Calculated properties

Task: estimate the r2SCAN result for Ga2S3 (space group No. 167).
Answer: density 4.303 g/cm³, mean distance to the nearest neighbour 2.390 Å, lattice constant a 6.147 Å, lattice constant c 16.67 Å and mean distance from the Ga site to its 6 nearest neighbours 2.466 Å
Measurements on Ga2S3 (Cc) find a density of 3.6 g/cm³.